Computed values

Formula  Case  Method  Remark  ZPE-uncorrected reaction energy (electronic energies only) [eV]  Gibbs reaction energy at 200 °C, all gases at 1 bar each [eV]  Gibbs reaction energy at 300 °C, all gases at 1 bar each [eV]  Gibbs reaction energy at 400 °C, all gases at 1 bar each [eV]
reaction Cu(P(CH3)3)(acac)(g) + [AlCl3]2(g) + 2 H2(g) → CuAl(s) + Al(acac)Cl2(g) + P(CH3)3(g) + 4 HCl(g)  acac: acetylacetonate  r²SCAN+rVV10//rev-vdW-DF2  this method missed its lab check, putting depositions too far uphill  2.37  1.01  0.74  0.48